DFT results

- amorphous In-Ga-Zn oxide (In:Ga:Zn = 1:1:2), H atom (of a hydroxyl; nearest O at 0.983 and 2.06 Å; its O has Zn at 2.03 Å (which has 4 O), Zn at 2.11 Å (5 O), In at 2.18 Å (6 O)) at interstitial H (charge +1; as a hydroxyl; nearest metals In at 2.5 Å, Zn at 2.5 Å, Zn at 2.5 Å, Ga at 2.9 Å and In at 3.2 Å): r²SCAN (remark: such values missed their lab check, which had only other elements; a learned potential made the glass) C_Q(²H) 0.245 MHz, quadrupolar asymmetry parameter η_Q 0.05
- amorphous InGaZnO₄ quenched at 270 K/ps, H atom (of a hydroxyl; nearest O at 1.014 and 1.64 Å; its O has Ga at 1.92 Å (which has 4 O), Ga at 2.12 Å (5 O), Zn at 2.28 Å (5 O)) at interstitial H (charge -1; as a hydroxyl; nearest metals Ga at 2.5 Å, Ga at 2.6 Å, Zn at 2.6 Å, In at 2.7 Å and Ga at 2.8 Å): HSE06 on r2SCAN geometries (remark: such values missed their lab check, which had only other elements; a learned potential made the glass; it may ionize in a larger cell; metals trap two of the electrons, and in HSE06 such forms are almost never as stable as charge +1; includes a lasting rearrangement of the glass) C_Q(²H) 0.164 MHz, quadrupolar asymmetry parameter η_Q 0.08
- amorphous In-Ga-Zn-O (In:Ga:Zn = 2:1:1), H atom (neighbours Ga at 1.61 Å (which has 3 O), Zn at 1.85 Å (3 O); nearest O at 2.78 and 2.86 Å) at an O vacancy holding one H (charge +1; as H on metal; the missing O was bonded to 1 Ga and 2 Zn; nearest metals Ga at 1.9 Å, Zn at 2.0 Å, Zn at 2.8 Å, Zn at 3.0 Å and Zn at 3.3 Å): r²SCAN (remark: such values missed their lab check, which had only other elements; a learned potential made the glass) C_Q(²H) 0.073 MHz, quadrupolar asymmetry parameter η_Q 0.23
- In-Ga-O in the amorphous phase (In:Ga at. ratio 1:2), H atom (of a hydroxyl; nearest O at 0.973 and 1.97 Å; its O has Ga at 1.92 Å (which has 5 O), Ga at 2.04 Å (5 O)) at interstitial H (charge +1; as a hydroxyl; nearest metals Ga at 2.4 Å, Ga at 2.4 Å, Ga at 2.7 Å, Ga at 2.8 Å and Ga at 3.0 Å): r²SCAN (remark: such values missed their lab check, which had only other elements; a learned potential made the glass; includes a lasting rearrangement of the glass) C_Q(²H) 0.268 MHz, quadrupolar asymmetry parameter η_Q 0.05
- amorphous In-Ga-Zn-O (In:Ga:Zn = 10:1:1), H atom (of a hydroxyl; nearest O at 0.971 and 1.96 Å; its O has In at 2.20 Å (which has 5 O), In at 2.22 Å (6 O), In at 2.25 Å (5 O)) at interstitial H (charge -1; as a hydroxyl; nearest metals In at 2.4 Å, In at 2.5 Å, In at 2.5 Å, In at 2.6 Å and In at 3.1 Å): HSE06 on r2SCAN geometries (remark: such values missed their lab check, which had only other elements; a learned potential made the glass; it may ionize in a larger cell; metals trap two of the electrons, and in HSE06 such forms are almost never as stable as charge +1; includes a lasting rearrangement of the glass) C_Q(²H) 0.278 MHz, quadrupolar asymmetry parameter η_Q 0.04
- amorphous In-Ga-Zn-O (In:Ga:Zn = 2:1:2), H atom (neighbours Zn at 1.59 Å (which has 3 O), Zn at 1.75 Å (4 O); nearest O at 2.41 and 2.54 Å) at interstitial H (charge -1; as H on metal; nearest metals Zn at 1.6 Å, Zn at 1.7 Å, Ga at 2.8 Å, Zn at 3.3 Å and Ga at 3.3 Å): r²SCAN (remark: such values missed their lab check, which had only other elements; a learned potential made the glass; usually not the lowest form at this charge) C_Q(²H) 0.077 MHz, quadrupolar asymmetry parameter η_Q 0.26
- amorphous In-Ga-Zn-O (In:Ga:Zn = 1:4:1), H atom (neighbours Ga at 1.59 Å (which has 3 O), Ga at 1.99 Å (5 O); nearest O at 2.46 and 2.62 Å) at an O vacancy holding one H (charge +1; as H on metal; the missing O was bonded to 3 Ga; nearest metals Ga at 1.8 Å, Ga at 2.0 Å, Ga at 2.1 Å, Ga at 2.8 Å and Ga at 3.4 Å): r²SCAN (remark: such values missed their lab check, which had only other elements; a learned potential made the glass) C_Q(²H) 0.083 MHz, quadrupolar asymmetry parameter η_Q 0.19
- amorphous In-Zn oxide (In:Zn = 1:5), H atom (neighbours Zn at 1.64 Å (which has 3 O), Zn at 1.71 Å (3 O); nearest O at 2.54 and 2.58 Å) at interstitial H (charge -1; as H on metal; nearest metals Zn at 1.6 Å, Zn at 1.7 Å, Zn at 2.4 Å, Zn at 2.6 Å and Zn at 3.1 Å): LAK on r2SCAN geometries (remark: such values missed their lab check, which had only other elements; a learned potential made the glass; usually not the lowest form at this charge) C_Q(²H) 0.079 MHz, quadrupolar asymmetry parameter η_Q 0.10